Calculated properties

cubic IrPd$_{3}$ (Pm-3m, cubic) by GGA-PBEsol => elastic Debye temperature 353.1 K
hexagonal Hf$_{2}$In (P6$_{3}$/mmc, hexagonal) by GGA-PBEsol => elastic Debye temperature 247.0 K
Be2CdZnS4 (P3m1) by GAM => elastic Debye temperature 380.2 K
tetragonal RuPb$_{2}$ (I4/mcm, tetragonal) by GGA-PBEsol => elastic Debye temperature 224.6 K
rhombohedral CsIrTe$_{2}$ (R-3m, rhombohedral) by GGA-PBEsol => elastic Debye temperature 197.5 K
triclinic KYIn$_{2}$I$_{3}$Cl$_{3}$ (P1, triclinic) by PET-OMAD-S (machine-learned potential) => elastic Debye temperature 95.15 K
tetragonal La$_{2}$ScAg (P4mm, tetragonal) by HSE => elastic Debye temperature 183.1 K
orthorhombic HfRhSi$_{2}$ (Pmn2$_{1}$, orthorhombic) by GGA-PBEsol => elastic Debye temperature 338.5 K